{"formula": "monoclinic AgCdInSe3", "sg": "Cm, No. 8", "xc": "r²SCAN+rVV10", "phononic thermal conductivity κph parallel to the crystallographic a axis at 300 K from the BTE at the r2SCAN level [W m⁻¹ K⁻¹]": 0.69, "lattice thermal conductivity along the b axis at 300 K (BTE, r2SCAN) [W m⁻¹ K⁻¹]": 1.02, "lattice thermal conductivity κL in the c direction at 300 K from the phonon BTE with the r2SCAN functional [W m⁻¹ K⁻¹]": 0.64, "mean free path above which phonons carry half of the heat at 300 K (Boltzmann transport, r²SCAN) [nm]": 5.5, "directionally averaged lattice thermal conductivity κl at 300 K for a monoisotopic composition (Peierls–Boltzmann equation, r2SCAN) [W m⁻¹ K⁻¹]": 0.78, "fractional four-phonon contribution to the inverse lifetime of heat-carrying phonons at 300 K from Boltzmann transport theory at the r2SCAN level [%]": 43.0}
{"formula": "hexagonal Ti2In2N", "sg": "P63/mmc, No. 194", "xc": "r2SCAN", "mean atomic volume [Å³ per atom]": 16}